r2SCAN on HSE06 geometries run on monoclinic HfO2 in P21/c, Sc on Hf's site next to Sc on Hf's site, charge -1, spin 1/2, about C1 symmetry, nucleus: O with 2 Sc at 2.14 to 2.17 Å and 1 Hf at 2.21 Å, with the most spin (remark: this charge is never the stable one) finished: quadrupolar coupling constant χ of oxygen-17 = -13.3 MHz, Voronoi spin population of the atom = 0.759 electrons
r2SCAN on HSE06 geometries run on monoclinic ZrO2 in P21/c, Nb on Zr's site, charge 0, spin 1/2, about C1 symmetry, nucleus: O with 2 Zr at 2.07 to 2.08 Å and 1 Nb at 2.08 Å, 2.08 Å from the atom with the most spin (remark: the sign means little, as η is near 1) finished: quadrupolar coupling constant χ of oxygen-17 = 0.91 MHz
r2SCAN on HSE06 geometries run on θ-Al2O3 in C2/m, N on O's site next to a vacancy of Al, charge -1, spin 1/2, on the Al site with 4 O at a mean 1.77 Å and the O site with 3 Al at a mean 1.79 Å, about C1 symmetry, nucleus: O with 1 N at 1.35 Å and 1 Al at 1.95 Å, 1.35 Å from the atom with the most spin (remark: this charge is never the stable one) finished: quadrupolar coupling constant χ of oxygen-17 = -12.3 MHz, Voronoi spin population of the atom = 0.304 electrons